Calculated properties

According to r2SCAN+rVV10, Si4CS6 in F-43m has a bulk elastic modulus of 78 GPa.
According to r2SCAN+rVV10, the Sc-Nb-Bi compound ScNbBi2 in P-3m1 has a bulk elastic modulus of 77 GPa.
According to LDA, the osmium niobium nitride Os2Nb4N3 in R3m has a bulk elastic modulus of 334 GPa.
According to r2SCAN+rVV10, the Cs-Li-Bi compound CsLi2Bi in Pmmn has a bulk elastic modulus of 16 GPa.